Within r2SCAN+U, monoclinic K2Mn3V2O8(OH)2 (C2/m) is found to have a bulk over shear modulus of 2.32, a longitudinal sound speed of 5.47 km/s, a transverse sound speed of 2.86 km/s, a mean sound speed of 3.20 km/s, a Debye temperature of 408 K and a minimum lattice thermal conductivity of 1.1 W/(m K).
Within r2SCAN meta-GGA, Na2PbF6 (P-31m) is found to have a field gradient Vzz (F) of 13.9 ×10²¹ V/m² and a field gradient's asymmetry (F) of 0.13.
hexagonal HfTa6Sn6 (P6/mmm) was studied in r2SCAN meta-GGA, where its colour CIELAB (L*) equals 76, its colour CIELAB (a*) equals 1, its colour CIELAB (b*) equals 2 and its colour CIELAB (C*) equals 3.
Within r2SCAN meta-GGA, monoclinic CuZn11Ga17 (Cm) is found to have a mean Bader charge (Cu) of -0.22 e, a mean Bader charge (Zn) of -0.01 e and a mean Bader charge (Ga) of 0.02 e.